{"formula": "step in which adsorbed CHCHCHCHCH and adsorbed O react to give adsorbed CHCHCHCHC and adsorbed OH on Ru(10-11)", "xc": "RPBE//rev-vdW-DF2", "remark": "not checked against measurements", "reaction energy with each species adsorbed separately [eV]": -0.03}
{"formula": "B–Cl bond cleavage in adsorbed BCl on Mo(321), leaving B* and Cl*", "xc": "RPBE//rev-vdW-DF2", "remark": "not checked against measurements", "reaction energy with each species adsorbed separately [eV]": -0.81}